Relaxed structures from a DFT study of an O vacancy near the interface of nitrided SiO2 on Si(001)

They can include metastable forms and reference structures, such as a clean host or a free molecule. Learned potentials proposed many of the starting structures, and made any amorphous part.

A periodic cell (H10N18O157Si338), relaxed in HSE06:
523
Lattice="12.1738 12.1738 0 -12.1738 12.1738 0 0.1774 0.0424 29.7856" pbc="T T T"
O 0.732 5.741 0.157
O -7.319 9.809 0.177
O 4.869 9.829 0.189
O 0.728 17.913 0.168
Si 10.696 11.727 0.338
O -4.975 14.762 0.348
O 7.206 14.751 0.332
Si -1.482 11.712 0.363
Si -10.567 12.463 0.37
Si 1.6 12.457 0.385
Si 4.016 5.366 0.578
Si -1.427 7.864 0.615
Si -5.829 10.33 0.631
Si 6.364 10.354 0.623
Si -3.424 15.207 0.591
Si 8.753 15.21 0.569
Si 4.013 17.533 0.573
Si -1.404 20.043 0.602
O 1.282 3.388 0.66
Si -3.704 6.984 0.742
Si -8.778 9.243 0.69
Si 3.42 9.263 0.731
Si -6.405 14.067 0.679
Si 5.773 14.075 0.685
O 1.287 15.556 0.656
Si -3.671 19.141 0.733
Si 0.062 6.327 1.573
Si 0.063 18.502 1.584
Si 9.787 13.427 1.748
Si 1.404 2.194 1.77
Si -1.237 9.861 1.828
Si -2.393 13.419 1.762
Si 1.402 14.368 1.773
Si -1.237 22.045 1.808
Si -3.574 4.952 1.896
Si 3.748 7.278 1.893
Si -4.839 8.625 1.93
Si 7.347 8.62 1.897
Si -9.766 10.908 1.942
Si -7.329 15.821 1.919
Si 4.847 15.824 1.923
Si -3.566 17.124 1.915
Si 3.739 19.449 1.882
Si 2.414 10.921 1.971
Si -6.082 12.188 2.011
Si 6.099 12.196 2.018
Si -0.539 1.835 3.117
Si -1.626 5.434 3.099
Si 1.828 6.75 3.137
Si -0.541 14.007 3.122
Si -1.619 17.607 3.112
Si 1.83 18.922 3.141
Si 5.556 7.907 3.249
Si 9.16 9.273 3.242
Si -4.161 12.775 3.232
Si 8.023 12.782 3.229
Si -5.447 16.486 3.213
Si 6.731 16.488 3.212
Si 0.591 22.468 3.244
Si -6.636 7.903 3.256
Si -3.017 9.276 3.26
Si 0.592 10.292 3.259
Si -7.953 11.621 3.294
Si 4.232 11.632 3.308
Si -9.103 15.134 3.268
Si 3.072 15.135 3.269
Si 0.034 0.016 4.535
Si -1.124 3.645 4.533
Si 2.425 4.879 4.496
Si -2.324 7.321 4.455
Si 0.033 12.191 4.542
Si -4.802 14.639 4.544
Si 7.376 14.641 4.544
Si -1.121 15.816 4.541
Si 2.426 17.052 4.5
Si -2.322 19.498 4.454
Si -6.034 6.096 4.613
Si 1.248 8.499 4.6
Si -7.286 9.75 4.575
Si 4.896 9.75 4.573
Si -6.031 18.272 4.611
Si 1.246 20.678 4.594
Si -3.602 11.019 4.675
Si 8.576 11.015 4.662
Si -8.48 13.402 4.691
Si 3.697 13.41 4.701
Si -2.97 3.077 5.899
Si 0.658 4.275 5.922
Si 4.264 5.486 5.89
Si -4.153 6.719 5.876
Si -0.579 7.914 5.928
Si 3.086 9.128 5.935
Si -5.46 10.373 5.946
Si 6.72 10.374 5.944
Si -2.973 15.248 5.9
Si 0.66 16.448 5.927
Si 4.265 17.657 5.894
Si -4.151 18.892 5.876
Si -0.577 20.09 5.927
Si 3.08 21.304 5.936
Si -1.748 11.608 5.97
Si 10.428 11.604 5.962
Si -10.342 12.788 5.961
Si 1.834 12.789 5.965
Si -6.609 14.025 5.954
Si 5.571 14.03 5.958
Si 1.261 2.466 7.297
Si -3.574 4.907 7.268
Si 0.044 6.1 7.285
Si 3.69 7.3 7.285
Si -4.803 8.531 7.26
Si 7.372 8.531 7.259
Si -1.157 9.75 7.293
Si -9.703 10.955 7.293
Si 2.473 10.953 7.293
Si -6.035 12.193 7.313
Si 6.142 12.193 7.311
Si -2.37 13.44 7.293
Si 9.807 13.437 7.287
Si 1.262 14.64 7.303
Si -7.262 15.859 7.279
Si 4.915 15.861 7.285
Si -3.575 17.08 7.268
Si 0.045 18.275 7.285
Si 3.69 19.474 7.285
Si -1.155 21.925 7.293
Si -6.637 7.916 8.623
Si 5.536 7.915 8.622
Si -2.994 9.151 8.64
Si 9.181 9.15 8.638
Si -7.875 11.581 8.646
Si 4.301 11.58 8.644
Si -4.191 12.802 8.641
Si 7.986 12.802 8.638
Si -5.426 16.486 8.624
Si 6.752 16.489 8.627
Si -0.555 1.869 8.66
Si 3.092 3.07 8.65
Si -1.768 5.517 8.653
Si 1.868 6.708 8.655
Si 0.669 10.336 8.662
Si -0.557 14.043 8.662
Si 3.094 15.245 8.654
Si -1.767 17.688 8.652
Si 1.869 18.882 8.655
Si 0.669 22.512 8.663
Si -1.141 3.707 10.006
Si 2.507 4.904 10.027
Si -6.021 6.127 10.024
Si 6.15 6.124 10.021
Si -2.386 7.339 10.022
Si 1.26 8.516 10.039
Si -7.268 9.74 9.989
Si 4.903 9.737 9.988
Si -3.595 10.972 9.999
Si 8.58 10.972 9.997
Si -12.108 12.189 9.982
Si 0.063 12.188 9.98
Si -8.485 13.409 9.992
Si 3.689 13.408 9.991
Si -4.805 14.645 9.964
Si 7.374 14.645 9.961
Si -1.142 15.88 10.008
Si 2.509 17.079 10.03
Si -2.385 19.511 10.019
Si 1.265 20.692 10.038
Si -2.978 3.103 11.321
Si -5.439 10.354 11.332
Si 6.733 10.352 11.328
Si -1.748 11.573 11.334
Si 10.426 11.574 11.331
Si -6.641 14.032 11.301
Si 5.537 14.034 11.294
Si -2.98 15.273 11.323
Si 0.683 4.293 11.382
Si 4.327 5.548 11.405
Si -4.2 6.73 11.401
Si -0.575 7.939 11.407
Si 3.087 9.132 11.391
Si -10.297 12.784 11.364
Si 1.874 12.782 11.361
Si 0.683 16.466 11.381
Si 4.33 17.725 11.407
Si -4.201 18.899 11.395
Si -0.572 20.112 11.401
Si 3.091 21.309 11.392
Si -6.083 12.191 12.637
Si 6.088 12.191 12.629
Si -2.331 13.438 12.617
Si 9.845 13.442 12.611
Si 1.318 2.451 12.709
Si -3.58 4.884 12.744
Si -4.826 8.568 12.746
Si 7.344 8.561 12.737
Si -9.738 10.949 12.748
Si 2.426 10.947 12.744
Si 1.317 14.622 12.706
Si -7.183 15.858 12.677
Si 4.999 15.859 12.673
Si -3.582 17.055 12.742
Si 0.045 6.103 12.754
Si 3.712 7.366 12.825
Si -1.173 9.786 12.763
Si 0.047 18.278 12.751
Si 3.721 19.546 12.826
Si -1.17 21.958 12.755
Si 7.968 12.847 13.842
Si -4.204 12.841 13.857
Si -0.52 1.825 14.03
Si -7.891 11.567 14.042
Si 4.275 11.565 14.029
Si -0.521 13.997 14.031
Si -8.98 15.239 14.014
Si 3.2 15.234 14
Si -1.754 5.434 14.128
Si 1.827 6.748 14.143
Si -3.009 9.197 14.105
Si 9.164 9.192 14.088
Si -5.396 16.433 14.108
Si 6.78 16.442 14.111
Si -1.754 17.608 14.121
Si 1.834 18.923 14.134
Si -6.596 8.001 14.198
Si 5.573 7.989 14.188
Si 0.616 10.367 14.193
Si 0.62 22.54 14.184
Si -3.63 11.148 15.32
Si 8.542 11.145 15.289
Si 7.419 14.545 15.348
Si 2.542 17.027 15.337
Si 2.524 4.854 15.359
Si -2.378 7.307 15.385
Si -8.405 13.414 15.378
Si 3.764 13.409 15.368
Si -4.753 14.544 15.355
Si -2.385 19.481 15.375
Si -1.124 3.575 15.477
Si 4.97 9.893 15.539
Si 0.02 12.241 15.526
Si 12.199 12.239 15.517
Si -1.12 15.753 15.471
Si -6.004 18.234 15.486
Si 6.181 18.248 15.493
Si 1.184 8.54 15.598
Si -7.193 9.903 15.565
Si 1.193 20.714 15.587
Si -6.406 13.472 16.621
Si 5.766 13.461 16.601
Si 0.882 3.879 16.702
Si 4.174 5.837 16.709
Si -4.236 7.004 16.739
Si -5.528 11.248 16.718
Si 6.634 11.234 16.669
Si -2.045 12.205 16.703
Si 10.126 12.193 16.675
Si -10.299 13.107 16.732
Si 1.874 13.108 16.731
Si -2.796 14.608 16.665
Si 9.375 14.594 16.659
Si 0.899 16.057 16.673
Si 4.18 18.015 16.701
Si -4.247 19.163 16.725
Si 3.197 8.908 16.798
Si 3.197 21.085 16.802
Si -0.798 8.116 16.891
H -1.38 9.489 16.924
Si -0.79 20.286 16.866
H -1.363 21.661 16.91
O 3.718 7.375 17.008
O -4.902 8.524 17.03
O 7.238 8.499 17.011
O 3.711 19.548 17.008
O 1.395 2.418 17.267
O 1.402 14.598 17.259
O 0.76 17.106 17.91
O 0.714 4.899 17.96
O -9.833 12.168 17.996
O 2.335 12.168 17.997
H -6.591 14.048 17.978
H 5.59 14.016 17.968
O -3.131 15.435 18.085
O 9.042 15.398 18.094
O 4.234 5.18 18.203
N 9.98 11.37 18.229
O 4.247 17.355 18.194
N 7.203 10.825 18.33
N -2.184 11.393 18.267
N -9.154 9.506 18.446
N 3.024 9.507 18.44
O 0.431 10.486 18.39
N -4.946 10.837 18.387
O 0.436 22.669 18.396
Si -5.111 9.136 18.534
Si 7.048 9.125 18.51
Si -10.198 10.82 18.824
Si 1.971 10.814 18.815
Si -3.757 6.714 19.037
O -6.592 8.778 19.029
O 5.58 8.77 19.043
Si -3.755 18.89 19.021
Si -3.666 11.732 19.121
Si 8.488 11.688 19.074
Si -0.951 10.623 19.226
O -3.982 13.327 19.221
Si -0.971 19.675 19.214
Si -0.966 22.776 19.2
Si -0.984 7.51 19.253
O 8.209 13.288 19.271
O -4.035 8.303 19.432
O 8.146 8.309 19.398
Si 0.837 5.253 19.529
Si -3.77 14.914 19.488
Si 8.395 14.888 19.492
Si 0.86 17.432 19.485
O -5.006 5.857 19.577
Si -8.088 8.755 19.606
Si 4.08 8.754 19.607
O -5.001 18.052 19.594
N -2.204 18.416 19.649
Si 3.815 5.604 19.716
N -2.216 6.241 19.685
O 0.429 6.822 19.709
Si 3.826 17.778 19.706
O 0.442 18.995 19.682
O 3.727 7.205 19.924
O -5.245 15.495 19.87
O 6.918 15.476 19.863
O 3.744 19.378 19.923
O 2.352 17.183 20.043
N -1.208 21.216 20.034
O 2.341 5.009 20.06
N -1.209 9.068 20.065
O -0.272 16.538 20.211
O -0.289 4.378 20.293
O -10.162 11.076 20.418
O 1.99 11.051 20.41
O 11.346 11.719 20.387
O -0.766 11.758 20.392
Si 6.55 16.906 20.544
O 8.767 11.169 20.587
Si -5.621 16.92 20.551
Si -1.778 16.999 20.647
Si -1.806 4.823 20.706
O 4.953 4.934 20.656
O -3.353 11.361 20.676
O 4.951 17.097 20.651
N -2.783 3.324 20.791
N -2.746 15.507 20.763
O -8.125 9.61 20.984
O 4.035 9.609 20.987
Si 10.086 11.691 21.405
Si -1.982 11.813 21.46
Si -9.223 10.602 21.646
Si 2.907 10.566 21.647
Si -1.464 9.088 21.799
Si -1.435 21.212 21.771
O -4.864 17.131 21.97
O 7.303 17.14 21.961
O 9.822 13.09 22.064
O -2.789 8.281 22.24
O -2.062 13.23 22.177
O -1.622 17.475 22.209
O -2.721 20.364 22.249
O -1.689 5.35 22.253
O -8.603 11.945 22.291
O 3.468 11.914 22.326
Si 9.299 14.585 22.301
O 10.464 10.512 22.412
O -1.663 10.58 22.43
Si -2.688 14.723 22.365
O -0.11 20.697 22.542
O -0.188 8.505 22.611
O 2.127 9.699 22.751
O 2.173 21.948 22.782
O 7.845 14.401 23.038
O 5.833 12.689 23.074
O -6.253 12.764 23.067
O -4.139 14.425 23.12
O -1.805 3.013 23.333
Si -5.176 5.644 23.395
Si -1.302 16.383 23.39
Si -5.168 17.821 23.396
Si -1.205 4.491 23.543
O 5.406 5.584 23.451
O -4.767 7.208 23.514
O 5.397 17.705 23.46
O -4.725 19.371 23.525
O 0.4 4.438 23.642
Si 0.917 9.113 23.625
Si -7.781 12.498 23.553
Si 4.31 12.459 23.575
O 0.32 16.277 23.587
Si 0.948 21.313 23.6
Si -3.471 8.176 23.714
Si -3.418 20.321 23.72
O 2.874 5.26 24.018
Si -5.11 13.447 24.003
Si 6.975 13.395 23.984
O 2.814 17.333 23.964
O -8.285 13.924 24.167
O 3.822 13.891 24.183
O -3.821 9.644 24.332
O 8.396 9.622 24.319
O -4.436 4.795 24.562
Si 4.354 5.444 24.636
H -2.54 7.522 24.628
O 1.384 7.906 24.59
O 0.375 10.282 24.589
O -4.253 12.246 24.612
O 7.894 12.224 24.566
Si 1.473 16.701 24.644
O -4.497 16.947 24.583
Si 4.29 17.57 24.601
O 1.405 20.094 24.553
O 0.349 22.453 24.562
Si 1.561 4.646 24.734
O 4.211 11.349 24.748
O -7.911 11.38 24.722
H -2.506 19.666 24.652
O -1.898 16.899 24.804
O -1.85 5.031 24.916
O -1.899 11.418 25.102
O 10.267 11.435 25.095
Si -3.456 10.981 25.183
Si 8.715 10.979 25.16
O 6.161 14.122 25.227
O -5.953 14.169 25.229
Si -7.52 14.638 25.434
Si 4.6 14.61 25.44
O 4.518 6.784 25.524
O 4.61 16.23 25.451
O -7.513 16.259 25.462
O 4.448 18.926 25.478
O 1.895 3.302 25.555
O 1.852 15.439 25.569
Si -3.278 16.729 25.63
Si -3.241 4.63 25.651
O 0.95 17.788 25.695
Si -0.531 23.081 25.744
Si -0.527 10.898 25.763
O 1.091 5.654 25.881
O -6.819 9.341 25.89
Si 0.861 19.363 25.888
Si 0.873 7.225 25.966
O 5.389 9.369 25.955
Si -7.807 10.617 26.129
O -0.698 7.416 26.24
Si 4.38 10.633 26.169
O -0.694 19.608 26.213
O -3.252 15.261 26.31
O 9.024 15.306 26.258
Si -6.943 7.806 26.438
Si 5.269 7.835 26.5
O -11.85 12.044 26.498
O 0.315 12.039 26.524
O -9.196 9.95 26.666
O 2.997 9.983 26.722
O -3.814 10.755 26.739
O 8.348 10.763 26.718
O -5.471 7.288 26.782
O 6.736 7.301 26.84
O -3.398 17.822 26.792
O -3.484 5.62 26.882
O -0.935 9.848 26.911
N -8.378 14.225 26.9
N 3.759 14.222 26.918
O -0.922 22.037 26.905
Si 2.302 2.926 27.078
Si 2.266 15.098 27.092
O 1.676 7.794 27.231
O -2.994 8.166 27.233
O 1.707 19.868 27.161
Si -1.398 8.375 27.326
O -7.363 11.717 27.253
O 4.834 11.751 27.265
O -2.966 20.352 27.262
Si -1.368 20.56 27.322
Si -4.061 6.984 27.49
O -1.404 13.67 27.488
O 10.797 13.689 27.482
Si -4.004 19.138 27.481
Si -2.823 14.413 27.631
Si 9.383 14.441 27.59
O 1.164 2.002 27.711
Si 2.864 8.723 27.74
O 1.133 14.181 27.748
O 4.276 20.078 27.742
Si 2.849 20.856 27.684
Si 0.059 0.848 27.762
O 4.28 7.922 27.783
Si 0.039 13.017 27.786
H 7.264 13.513 27.781
N -3.962 13.187 27.93
N 8.228 13.218 27.858
H -4.929 13.478 27.877
Si -7.969 13.01 28.046
O 2.337 4.221 28.074
Si 8.438 11.547 28.131
Si 4.192 13.021 28.065
O 2.297 16.415 28.06
Si -3.736 11.516 28.163
O -2.658 3.305 28.845
O -0.884 8.068 28.811
O -0.836 20.243 28.801
O -2.312 11.307 28.929
O 9.861 11.339 28.901
O -2.66 15.468 28.866
O 7.302 10.853 29.049
O -9.232 12.608 28.98
O 2.932 12.593 28.991
O -6.825 13.626 29.015
O 5.326 13.651 29.031
O -4.261 6.806 29.07
O -4.873 10.801 29.059
O -4.181 18.884 29.053
H 5.1 5.61 29.204
O 2.566 9.175 29.248
H 5.096 17.781 29.199
O 2.554 21.314 29.194
N 0.203 0.121 29.349
N 0.193 12.286 29.369
Si 2.079 4.678 29.626
Si 2.071 16.853 29.624
